Computed values

Crystal; Space group; Case; Method; Remark; Result
reaction CHC* → CH* + C* on Ru/Si-terminated CsCl-type RuSi(110) precovered with 14.4 Si per nm²; -; surface cell area 0.97 nm²; RPBE//rev-vdW-DF2; "not checked against measurements; an adsorbed state may be short-lived; the surface itself rearranges"; reaction energy for separately adsorbed reactants and products -0.98 eV
hydroxylated hexagonal La2O3(0001), with 10.0 OH per nm²; -; "O atom (in C2H6AlO; bonded to H and Al, and to La of the surface; accepting 2 H bonds from O) of the adsorbed product of the step O-AlEt2* + H2O → O-AlEt(OH)* + C2H6 (earlier: AlEt3 monomer binds at O-H and loses Et as C2H6), coverage 0.83 per nm²"; PBEsol ΔSCF on r2SCAN+rVV10 geometries; "not checked against measurements; one of several forms of this termination; the surface is metastable, as it has a lower form; the product may have lower forms; a little less sure, as it converged slowly"; O 1s BE shift from O with 2 bonded H neighbors in H2O vapor -3.98 eV
HfC; Fm-3m, #225; rhenium diffusion via vacancies, on the Hf sublattice, in a pair with one Hf vacancy; PBEsol on r2SCAN geometries; "not checked against measurements; a lower path may be missing; activation energies built on it missed their lab check"; "3D migration barrier 5.31 eV; highest saddle-point energy for solute jumps, relative to the most stable solute–vacancy pair 5.19 eV"
α-quartz SiO2; P3221; Ag on Si's site, charge +1, spin 1, about C1 symmetry; DD-PBE0 on HSE06 geometries; "a lower, rearranged state exists; may be spin-contaminated"; "N↑ − N↓ summed over all Ag atoms 0.04 electrons; N↑ − N↓ summed over all O atoms 1.97 electrons; N↑ − N↓ summed over all Si atoms -0.01 electrons"
individual manganese atom adsorbed on Si(111) whose outermost atoms are each terminated by one fluorine atom; -; -; GGA-PBEsol; "the same calculation in r2SCAN+rVV10 missed its lab check on metal adatoms; functionals disagree on its spin; an idealized termination"; energy change on adsorbing an isolated atom on the surface (negative if bound) -1.350 eV
wurtzite GaN; -; F_N-Mn_Ga, spin-polarized, total moment 4 μB at charge state 0 and 5 μB at charge state -1; r2SCAN meta-GGA; "one charge is never the lowest (negative U); may be a broken-symmetry spin state; it has rearranged away from the named sites"; "total mass-weighted distortion ΔQ (0/-1) 5.33 amu^½ Å; peak atomic displacement for the 0/-1 charge-state pair 0.58 Å"
the reaction Ru(cymene)(tmm)* + O* → Ru(CH2C(CH)CH2)(cymene)* + OH* on Ru(0001) precovered with 5.0 O per nm²; -; 1.59 nm² cell, cymene: p-cymene, tmm: trimethylenemethane; harmonic transition-state theory on RPBE//rev-vdW-DF2; may be too fast, as any rise to the separated fragments isn't counted; "log10 of the forward rate constant in site⁻¹ s⁻¹ at 200 °C and unit coverages 13.0; log10 of the forward rate constant in site⁻¹ s⁻¹ at 300 °C and unit coverages 13.1; log10 of the forward rate constant in site⁻¹ s⁻¹ at 400 °C and unit coverages 13.1"
nitrogen vacancy near the HfO2/GaN(0001) interface; -; 1.5 Å into the GaN from interface 1, the Ga face, (0001), of GaN against HfO2, total charge +2, reaction: H in the N vacancy → the vacancy + H on a nearby anion; r2SCAN meta-GGA; "one path at one site in one model; an end point may not be fully relaxed; the reactants have a lower arrangement; not checked against measurements"; ΔE‡ (forward) 1.91 eV
CuI; F-43m, #216; under [100] uniaxial tensile stress; r2SCAN meta-GGA; -; "interatomic distance of the most elongated Cu-I neighbor pair at 0% strain in tension 2.604 Å; interatomic distance of the most elongated Cu-I neighbor pair at 1% strain in tension 2.606 Å; interatomic distance of the most elongated Cu-I neighbor pair at 2.5% strain in tension 2.609 Å; interatomic distance of the most elongated Cu-I neighbor pair at 5% strain in tension 2.616 Å; interatomic distance of the most elongated Cu-I neighbor pair at 7.5% strain in tension 2.623 Å; interatomic distance of the most elongated Cu-I neighbor pair at 10% strain in tension 2.633 Å"
amorphous In-Ga-Zn oxide (In:Ga:Zn = 2:3:1); -; "O atom (bonded to 1 In, 2 Ga and 1 Zn; 3.85 Å from the defect) at interstitial H (charge +1; as a hydroxyl; nearest metals Ga at 2.4 Å, Ga at 2.6 Å, In at 2.7 Å, Ga at 2.8 Å and Ga at 3.0 Å)"; HSE06 on r2SCAN geometries; "such values missed their lab check; a learned potential made the glass; the sign means little, as η is near 1"; ¹⁷O quadrupole coupling constant (C_Q) -2.28 MHz
the aqueous cleavage of the Y-O bond of YCl2(H2O)-OY(OH)2(H2O) (a cluster model of Y2O3) by water; -; 3 further explicit waters, in pure water, hydrolysis; ωB97M-V/SMD//B3LYP-D4; "this method missed its lab check; includes the metal's uptake of water; the metal may hold too few waters; forms with a further bridge, which can be much lower, were left out"; Gibbs free energy of the reactant complex relative to the separated reactants at 25 °C -111.5 kJ mol⁻¹
amorphous In-Ga oxide (In:Ga = 1:2); -; "O atom (bonded to 3 Ga; 3.73 Å from the defect) at interstitial H (charge -1; as H on metal; nearest metals Ga at 1.5 Å, In at 2.7 Å, Ga at 2.8 Å, Ga at 3.5 Å and Ga at 3.6 Å)"; LAK on r2SCAN geometries; "such values missed their lab check; a learned potential made the glass; usually not the lowest form at this charge; includes a lasting rearrangement of the glass"; ¹⁷O quadrupole coupling constant (C_Q) 4.25 MHz
Cd-substituted Si3Ge (P-4m2, 6.25% of Ge atoms replaced, dopant density 7.5×10²⁰ cm⁻³); -; ordered-alloy model without spin-orbit coupling, periodic arrangement of neutral dopant atoms, undoped bulk r2SCAN cell dimensions; r2SCAN meta-GGA; "not checked against measurements; its carriers are neither clearly free nor bound"; "undoped-host energy of the Γ–Z conduction valley 0.33 of the way from Γ toward Z, measured from the CBM 0.189 eV; variation with doping of E_c − E_CBM for the valley at 0.33 of the way from Γ to Z -0.024 eV"
hydroxylated bixbyite Y2O3(111), with 3.1 bridging OH per nm²; -; "band of the Y-O stretch of O bonded to Mo and Y (mixed with the Mo-Cl stretch of Cl bonded to Mo; one mode per cell) at the reacting site after the step O-H* + MoO2Cl2 → O-MoO2Cl* + HCl, 1.9 nm² cell"; GGA-PBEsol; "not checked against measurements; the product may have lower forms"; per-cell infrared absorption intensity for light polarized normal to the surface 7.6 km/mol
gallium zinc oxide (amorphous, 1 Ga per 1 Zn); -; "Zn atom (bonded to 4 O; 2.42 Å from the defect) at an O vacancy holding one H (charge -1; as H on metal; the missing O was bonded to 2 Ga and 1 Zn; nearest metals Zn at 1.7 Å, Ga at 1.9 Å, Zn at 2.5 Å, Zn at 3.0 Å and Ga at 3.1 Å)"; HSE06 on r2SCAN geometries; "such values missed their lab check; a learned potential made the glass; metals trap two of the electrons; includes a lasting rearrangement of the glass"; ⁶⁷Zn NMR quadrupolar coupling parameter C_Q -15.6 MHz
Al2Pt; Fm-3m, #225; CaF2 prototype, tensile axis ∥ [100], constant hydrostatic P = 8 GPa, other σ_ij relaxed, σ = ε = 0 under pressure alone; r2SCAN meta-GGA; past the first instability in r2SCAN; "σ_true at 40% tensile strain 39.6 GPa; σ_true at 42.5% tensile strain 41.5 GPa; σ_true at 45% tensile strain 43.1 GPa; σ_true at 47.5% tensile strain 44.4 GPa; σ_true at 50% tensile strain 45.6 GPa; σ_true at 52.5% tensile strain 46.4 GPa"
otherwise adsorbate-free AlAs(110); -; "reaction SH* → S* + H* (decomposition of an adsorbed fragment; the group's H moves to a surface As atom that is three or more bonds from its site, and its S atom bonds to a surface Al atom that is two bonds from its site) at two bonded surface atoms (Al-SH and As-H), 1.36 nm² supercell"; r2SCAN+rVV10; "the saddle covers only part of the step; so low a frequency is only rough"; lower bound on the imaginary frequency of the transition state 107 cm⁻¹
surface reaction N₂H₄(ads) → 2 NH₂(ads) on Ir(111) with 3.1 preadsorbed acetylacetonate ligands per nm²; -; 1.61 nm² cell, acac: acetylacetonate; harmonic transition-state theory on RPBE//rev-vdW-DF2; "the layer rearranges into a lower form than its reference; the layer has a lower arrangement that the search missed; the search may have missed a lower arrangement of the layer"; log10 of the site-normalized backward rate constant in s⁻¹ at unit coverages, 300 °C 5.3
additional He atom in a-Ru50Ta50; -; in one cell, at the highest saddle of the easiest endless path, with nearby atoms Ta 1.97, Ta 2.08, Ta 2.09, Ta 2.52 Å away; r2SCAN meta-GGA; "a learned potential made the glass; no mode is imaginary here, as the unstable one also moves the host"; "lowest of the three local vibrational mode (LVM) frequencies of He in the frozen host 226 cm⁻¹; He local vibrational mode (LVM) frequency (middle of three, fixed host) 437 cm⁻¹; highest of the three He vibrational frequencies with host atoms fixed 575 cm⁻¹"
Sn-doped polar orthorhombic HfO2 (Pca2₁) with Sn on 6.25% of cation sites; -; in-plane cell vectors of the polar phase's (111) plane scaled by -2% biaxial strain, own orientation of lowest energy, one special quasi-random Hf30Sn2O64 cell; DFT-LDA; not checked against measurements; energy relative to the polar orthorhombic Pca2_1 film -0.5 meV per formula unit
a single Ti adatom at an A step (with a square microfacet) of Hf(0001); -; -; transition-state theory on PBEsol; the same calculation in r2SCAN+rVV10 missed its lab check on barriers; "hopping rate per path along the step edge, at its foot, at 25 °C 4100 s⁻¹; hopping rate per path along the step edge, at its foot, at 100 °C 270000 s⁻¹; hopping rate per path along the step edge, at its foot, at 250 °C 3.3e+07 s⁻¹; hopping rate per path along the step edge, at its foot, at 400 °C 4.7e+08 s⁻¹"
perovskite-type SrTiO3; -; (111) film clamped to the lattice of SrNbO3, space group Cc, pseudocubic axes a ≤ b ≤ c; GGA-PBEsol; "the same calculation in r2SCAN+rVV10 missed its lab check; the cell is polar, so this may be a frozen ferroelectric's response; r2SCAN+rVV10 missed a lab check of how strain shifts anatase's soft mode; omits the quantum motion that keeps real SrTiO3 non-polar"; ratio of the soft-mode dielectric strength to the ionic permittivity along b 0.31
gas-phase abstraction Co(EtCp)2 + CH3 → Co(cyclo[C(CH2CH2)CHCHCHCH])(EtCp) + CH4; -; -; PBE0-D3(BJ)//ωB97X-D3(BJ); the same calculation in ωB97M-V missed its lab check on activation energies; ΔH‡ (298 K, triplet path, vs. separated reactants) 37.5 kJ mol⁻¹
pristine (101) facet of anatase TiO2; -; "surface Ti atom (bonded to 5 O, and to Cl of the adsorbate; 0.8 Å below the adsorbate-free surface's top heavy atom) beside intact adsorbed HCl, coverage 0.86 × 10¹⁴ cm⁻²"; r2SCAN ΔSCF on r2SCAN+rVV10 geometries; "its lab check passed, but had no case like this; its calibration, in a metal, may not carry over; less sure for a transition metal in a compound"; E_B(Ti 2p3/2) (adsorbate-free surface E_vac = 0, calibrated to one experimental line) 463.36 eV